Simulation summary

PBE0-D3(BJ)//ωB97X-D3(BJ) predicts that the gas-phase dissociation Ti(NCO)(NMe2)3 → Ti(NCO)(NMe2)2 + NMe2 (remark: not checked against measurements) has a bond dissociation energy at 0 K of 3.26 eV. LDA on r2SCAN+rVV10 geometries predicts that a slab of Pca2_1 Hf₀.₅Zr₀.₅O₂(111) in contact on both sides with the (111) surface of short-circuited rhodium electrodes (6 cation planes thick, ordered alloy, fcc Rh strained to fit the film, abrupt single-domain model, polarization counted from cubic fluorite, with 1/2 O removed and 1/2 F added for each outermost cation at its top interface, polarized toward the top interface) (remark: not checked against measurements) has an out-of-plane electric field in the film (negative if it opposes the polarization) of -0.3 MV/cm. rev-vdW-DF2 predicts that the band of the rock of CH3 bonded to N (the 2nd highest in wavenumber of 3 such; one mode per cell) at the reacting site after the step SiMe3(NMe2) → SiMe3* + NMe2* on bare GaN(10-10) (1.0 nm² cell) (remark: the product may have lower forms) has a harmonic wavenumber of 1067 cm-1. r2SCAN with HSE06 band edges gives the point defect W_Al in ordered AlSb₀.₁₂₅As₀.₈₇₅ in F4̄3m, no. 216 (ordered alloy, 16e site, 3As+1Sb neighbours, mean bond 2.49 Å, μi set to the pure elemental phases) (remark: not checked against measurements) a formation energy with Fermi level in mid gap of 3.69 eV and a most stable charge with Fermi level in mid gap of 1 e. harmonic transition-state theory on r2SCAN+rVV10//rev-vdW-DF2 gives the Mo₃Si(110) surface reaction MoOCl₄* → MoCl₄* + O* (Si-terminated slab, 8.9 at./nm² of preadsorbed Si) (in-plane cell area 1.35 nm²) (remark: the same calculation in rev-vdW-DF2 missed its lab check on clean surfaces' barriers; an adsorbed state may be short-lived; it may split as it lands; the surface itself rearranges; only an estimate, as no saddle converged; may be too fast, as any rise to the separated fragments isn't counted) a log10 of the forward rate constant in s⁻¹ (200 °C) of -3.0, a log10 of the forward rate constant in s⁻¹ (300 °C) of -0.2 and a log10 of the forward rate constant in s⁻¹ (400 °C) of 1.8. HSE predicts that an O atom (bonded to 2 Si at 1.61 to 1.62 Å with an angle of 165°; 2.4 Å from the defect's centre; 3.0 Å into the amorphous SiO2 from the interface) at an O vacancy (charge 0; 0.9 Å into the amorphous SiO2 from the interface) in a stack of (110)Si/SiO₂ structure (remark: one small model of the interface) has an intrinsic-atomic-orbital (IAO) charge of O (ground state) of -0.92 e. PBEsol on r2SCAN geometries predicts that germanium diffusion via vacancies in molybdenum phosphide MoP in P6̄m2, no. 187 (substituting for Mo, as a complex with a vacant Mo site) (remark: not checked against measurements; a structure wasn't relaxed in its final electronic state; an upper bound; activation energies built on it missed their lab check) has a migration barrier (within the (001) plane) of 3.85 eV, a upper bound on the migration barrier (in all three dimensions) of 4.91 eV and a top of the highest hop in which the guest moves (above the lowest guest-vacancy pair) of 3.85 eV. HSE06-D3(BJ)//r2SCAN+rVV10 with a ωB97M-V cluster correction predicts that the etch step (*N)SiCl3 + HCl(g) + H2O(g) → *NH + H2O(g) + SiCl4(g) (HCl breaking the last Si-N back bond, with H2O as the proton's relay; once the site has reacted with 2 HCl) on β-Si₃N₄(0001) with Cl and NH coverages of 6.0 and 6.0 nm⁻² (simulation cell of 1.50 nm²) (remark: not checked against measurements; includes the strain of a crowded layer) has a co-adsorption energy of both molecules before reaction (negative if bound) of -0.59 eV, a reaction energy (from the separated reactants to the separated products) of -0.90 eV, a reaction energy (from the separated reactants to the adsorbed products, before desorption) of -1.77 eV and a desorption energy of both gaseous products of 0.87 eV. a collision-limit estimate on ωB97M(2)//PBE0-D3(BJ) predicts that the gas-phase reaction Mo(CO)5(PF3) → Mo(CO)4(PF3) + CO (remark: not checked against measurements) has a log10 of an upper bound on the high-pressure rate constant in s⁻¹ (200 °C) of -0.5, a log10 of an upper bound on the high-pressure rate constant in s⁻¹ (300 °C) of 2.8 and a log10 of an upper bound on the high-pressure rate constant in s⁻¹ (400 °C) of 5.1. r2SCAN on HSE06 geometries gives the Ga_Mg-Ti_Mg complex in rock-salt MgO (q = 0, S = 1/2, approximately C_2v symmetry) (remark: this charge is never the stable one) a net spin on all the Ga atoms of -0.05 electrons, a net spin on all the Mg atoms of 0.02 electrons, a net spin on all the O atoms of 0.06 electrons and a net spin on all the Ti atoms of 0.97 electrons. r2SCAN with semicore states predicts that an O atom (bonded to 2 In and 1 Zn at 1.90 to 2.10 Å) in amorphous In-Zn oxide (In:Zn = 5:1) (defect-free, quenched sample 7) (remark: such values missed their lab check; a learned potential made the glass) has a quadrupole coupling C_Q of ¹⁷O of 5.80 MHz. DD-PBE0 on HSE06 geometries gives the Cd_Ga-Zn_Ga complex in cubic GaP (charge -1, spin 1/2, about Cs symmetry, nucleus: P with 4 Ga at 2.35 to 2.37 Å, 3.73 Å from the atom with the most spin, mean of 2 alike) a net spin on the atom (in its Voronoi cell) of 0.026 electrons. HSE06 on r2SCAN geometries gives an O atom (bonded to 3 Ga; to 2 Ga and 1 Zn without the defect; 3.23 Å from the defect) at interstitial H (charge -1; as a hydroxyl; nearest metals Ga at 2.4 Å, Ga at 2.5 Å, Ga at 2.5 Å, Ga at 2.6 Å and Zn at 2.6 Å) in amorphous Ga-Zn-O with Ga:Zn = 5:1 (remark: such values missed their lab check; a learned potential made the glass; metals trap two of the electrons; includes a lasting rearrangement of the glass) a quadrupole coupling C_Q of ¹⁷O of 5.82 MHz. r²SCAN predicts that hafnium diffusion via vacancies in cobalt silicide CoSi₂ in Fm3̄m, no. 225 (initial Hf substitution on the Co sublattice with an Co vacancy, most stable pair places Hf on a Si site, chemical-potential bounds set by the pure elements or zero vacancy formation energy, no other compounds considered) (remark: this method missed its lab check; a structure wasn't relaxed in its final electronic state; an upper bound; diffusion in real samples may be far faster) has an activation energy of diffusion with equilibrium vacancies (Co-rich) of 3.72 eV and an activation energy of diffusion with equilibrium vacancies (Si-rich) of 2.49 eV. r2SCAN on HSE06 geometries gives the Si_Hf-W_Hf complex in ordered Hf₀.₅Zr₀.₅O₂ in Pc, no. 7 (polar orthorhombic phase, Hf and Zr in alternate (001) planes, charge +1, spin 1/2, about C1 symmetry, nucleus: Zr with 7 O at 2.05 to 2.26 Å, 3.38 Å from the atom with the most spin) (remark: not checked against measurements) a quadrupole coupling eQVzz/h of ⁹¹Zr of -21.4 MHz. HSE gives Al on Sn's site next to Nb on Sn's site in rutile SnO2 in P42/mnm (in its lowest form at each charge) (remark: the supercell may bias an open shell's anisotropy; not checked against measurements) a slope of the formation energy with tensile biaxial strain in the (001) plane (charge +1, Fermi level at the valence band top) of 91 meV/% and a slope of the formation energy with tensile strain under uniaxial stress along [100] (charge +1, Fermi level at the valence band top) of 19 meV/%. RPBE on r2SCAN geometries predicts that an P atom dissolved interstitially in amorphous Hf₄₁Si₁₁N₄₈ (largest-void insertion with ionic relaxation, mean of the per-site values) (remark: not checked against measurements; a learned potential made the glass) has a solution energy (against bulk P) of -0.61 eV. rev-vdW-DF2 gives the reaction Ru(acac)3* + O* → Ru(CH3C(O)CHC(CH2)O)(acac)2* + OH* on Ru(0001) precovered with 5.0 O per nm² (1.59 nm² cell, acac: acetylacetonate) (remark: this method missed its lab check on clean surfaces' barriers; the clean surface's cell may differ in width) an energy of the transition state less that on the clean surface, both relative to the gas of 0.92 eV. PBE0-D3(BJ)//ωB97X-D3(BJ) (ωB97X-V for some structures) predicts that Mo(CH₃)F₅ + Al(CH₃)₃ → Mo(CH₃)₂F₄ + Al(CH₃)₂F (gas-phase ligand exchange) (remark: not checked against measurements) has an activation enthalpy at 298 K (from separated reactants, singlet path) of -40.5 kJ/mol. r2SCAN on r2SCAN+rVV10 geometries predicts that a C atom (in a molecule with no bond to the surface; bonded to 3 H and C; one of 3 alike) of intact adsorbed dicobalt hexacarbonyl tert-butylacetylene on hydroxyl-terminated α-Al₂O₃(0001) at a bridging OH coverage of 15.3 nm⁻² (surface coverage 0.73 nm⁻²) has a Bader charge of C (ground state) of -0.03 e, a Bader charge of C (with the core hole, counting its charge) of -1.10 e, an adsorbate's gain of Bader electrons with the core hole (which overstates the charge transfer) of 0.05 and a range of the initial-state C 1s shifts over the like atoms (highest less lowest) of 0.18 eV. r²SCAN predicts that the point defect V_Zn in zinc-blende ZnSe (charge -2, atom: Se with 3 Zn at 2.38 Å, 2.3 Å from the defect) has a Bader charge of Se (ground state) of -0.73 e and a change in the Bader charge of Se (from the perfect crystal) of 0.07 e. optB88-vdW on rev-vdW-DF2 geometries predicts that an ordered monolayer of the alcohol C12H26O (R-OH → RO* + ½ H2, R = dodecyl) on Pt(111) (clean surface) (packing density 4.28 molecules/nm², 2 per supercell) (remark: not checked against measurements) has a reaction energy per molecule (from the uncoated surface and the gas, negative if favourable) of -0.98 eV. RPBE//rev-vdW-DF2 gives the surface step H₂O* + I* ⟶ HI* + OH* on Ni₂Al₃(101̄1) terminated by Al (remark: a lower minimum lies just before the saddle) an activation barrier from the separately adsorbed reactants of 0.88 eV. ωB97M-V/SMD//B3LYP-D4 predicts that the cleavage of the Ga–P bond by H₃PO₄ in water for the Ga(OH)₂(H₂O)-PH₂ cluster model of GaP (extra explicit waters: 2, etchant: 1 M, path: new group binds to the metal first) (remark: this method missed its lab check; the metal has fewer neighbors than in many solids, so may react far more easily than its film; the metal may hold too few waters; ωB97M-V's barriers on metals are below measured ones) has a Gibbs energy barrier at 25 °C (largest rise from the reactants or any minimum reached first) of 66.7 kJ/mol and a log10 of the Eyring rate per bond in s⁻¹ (25 °C, 1 mol/L of etchant) of 1.1.